Q: What does the study of a defect (r2SCAN, along one configuration coordinate) give for Rh_Ti in BaSr3Ti4O12 (space group I4mm)?
A: The width of the defect's emission band at half its height, at 300 K is 0.56 eV and the defect's Huang-Rhys factor is 8.1.

Task: estimate the r2SCAN+U result for a (100)-oriented surface of spinel nickel germanate (remark: may be polar).
Answer: surface energy 1.70 J/m²

Q: What does r2SCAN meta-GGA give for Cu17Sn2 (space group R-3m)?
A: The volume is 13.0 Å³ per atom.

Q: What does r2SCAN+rVV10 give for In16Ge15RuTe48 (space group P31m)?
A: The volume is 31.8 Å³ per atom.

Q: What does r2SCAN meta-GGA give for a (10-11)-oriented surface of MnRhAs (space group P-62m)?
A: The work function is 4.38 eV.

Q: What does r2SCAN meta-GGA give for a (011)-oriented surface of Ti6Ge5 (space group Ibam)?
A: The surface energy is 1.69 J/m².

Task: estimate the the study of a defect in HSE06 (with r2SCAN's lattice and size correction) result for K_i in Ga2MoO6 (space group P4_2/mnm).
Answer: defect's donor level by HSE06, below the conduction-band bottom 0.22 eV and defect's deepest level by HSE06, from the nearer band edge 0.22 eV

Task: estimate the r2SCAN meta-GGA result for a (21-31)-oriented surface of Sn16SeS31 (space group R3m).
Answer: surface energy 0.41 J/m²

Q: What does r2SCAN meta-GGA give for YAl7V24O72 (space group P-1)?
A: The net moment is 0.00 μB per atom.

Q: What does r2SCAN meta-GGA give for Zr2Rh6H (space group Fm-3m)?
A: The shear modulus is 126 GPa and the Young's modulus is 320 GPa.

Task: estimate the r2SCAN meta-GGA result for NiPdTe (space group P4/nmm).
Answer: energy of formation -0.17 eV per atom

Q: What does r2SCAN meta-GGA give for Ta4Nb2C5 (space group C2/m)?
A: The net moment is 0.00 μB per atom.

Q: What does HSE06 with spin-orbit coupling where it matters, averaged at 300 K, over all directions give for Cu2CdSnSe2S2 (space group C2)?
A: The mean hole mass in HSE06 is 0.87 mₑ.

Q: What does r2SCAN meta-GGA give for CeIrGe (space group Pnma)?
A: The calculated band gap is 0.00 eV.

Task: estimate the r2SCANh result for Tl8HfTi7W8O40F8 (space group Cm).
Answer: volume 15.2 Å³ per atom

Q: What does GW (G0W0@r2SCAN) give for CdSiN2 (space group Pna21) (start: r²SCAN)?
A: The calculated band gap is 3.02 eV.

Task: estimate the DFT (PBEsol) result for LaSnO (space group P4/nmm).
Answer: net moment 0.00 μB per atom

Task: estimate the r2SCAN meta-GGA result for a (103)-oriented surface of YRh2Si2 (space group I4/mmm).
Answer: surface energy 1.73 J/m²

Task: estimate the r2SCAN meta-GGA result for CuIn8(PF6)7F6 (space group P1).
Answer: volume 15.8 Å³ per atom

Q: What does r2SCAN meta-GGA give for a (001)-oriented surface of Sr7MgTa16O48 (space group Cm)?
A: The surface energy is 1.30 J/m².

Task: estimate the DFT (PBEsol) result for AcHgBi2 (space group P4/nmm).
Answer: density 11.67 g/cm³, energy above competing phases 7 meV/atom and states at Fermi level 0.50 per eV per atom

Q: What does band alignment (HSE06, as a correction to r2SCAN+rVV10) give for a (110)-oriented surface of chalcopyrite silver indium telluride?
A: The margin for making hydrogen at pH 7 by HSE06 is -0.44 eV, the margin for making oxygen at pH 7 by HSE06 is 0.19 eV and the limiting margin for splitting neutral water by HSE06 at the most stable face is -0.44 eV.

Task: estimate the r2SCAN+rVV10 result for a (101)-oriented surface of keatite (silicon dioxide).
Answer: semilocal electron affinity 2.27 eV and semilocal ionisation energy 8.54 eV
When SiO2 (amorphous) is measured, the electron affinity is 0.9 eV (298 K) and the ionisation energy is 9.4 eV.

Q: What does r2SCAN+rVV10 give for a (001)-oriented surface of Sc8As4Se3 (space group C2/m)?
A: The surface energy is 0.81 J/m².